Simulation summary

PdGe2Te2I2Br2(0001) surface (P-3m1)
functional: r²SCAN+rVV10
surface energy: 0.12 J/m^2

Ru2HfGa (Fm-3m)
functional: r²SCAN
bulk elastic modulus: 214 GPa

HfOSe (P2_13)
functional: HSE
theoretical minimum direct energy gap: 4.15 eV

Ti7Ta5Pd16 (Pmmm)
functional: r²SCAN
calculated density: 11.12 g cm⁻³
energy relative to competing phases: 3 meV/atom
crystal binding energy relative to isolated atoms: 5.48 eV atom⁻¹
DOS at EF: 0.63 per eV per atom

TlBr2Cl (Pnna)
functional: HSE
theoretical electronic band gap: 2.20 eV

K2ZnSe2 (Ibam)
functional: r²SCAN+rVV10
shear modulus μ: 12 GPa
Young's modulus: 30 GPa

Li4Ca3Si2N6(100) surface (C2/m)
functional: r²SCAN
surface energy: 1.33 J/m^2

Cu7TiTa7TcN16(130) surface (C2/m)
functional: r²SCAN
surface energy: 1.15 J/m^2

Na17CaMg18RhBi17 (P4mm)
functional: r²SCAN+rVV10
calculated density: 4.97 g cm⁻³
energy relative to competing phases: 43 meV/atom
crystal binding energy relative to isolated atoms: 2.40 eV atom⁻¹
DOS at EF: 0.04 per eV per atom

germanium disulfide (Ibam)
functional: r²SCAN
calculated density: 2.67 g cm⁻³
energy relative to competing phases: 29 meV/atom
crystal binding energy relative to isolated atoms: 3.64 eV atom⁻¹
expt.: GeS2 (orthorhombic, Fdd2): density 2.94 g/cm³ (single crystal); GeS2 (phase not stated): cohesive energy 3.63 eV per atom (heats of formation)

Ru3Ir(10-11) surface (P6_3/mmc)
functional: r²SCAN
work function: 4.61 eV

CsHf4O7N (C2/c)
functional: r²SCAN
ΔEf: -3.26 eV atom⁻¹